Calculations on W3TaN6 (#31) with r²SCAN yield a bulk resistivity times mean free path, ρ_0λ of 67.4 10⁻¹⁶ Ω m², a ρλ along the best axis of 22.9 10⁻¹⁶ Ω m² and a signed spin polarisation of the current (majority +, minority −) of 0.00 %.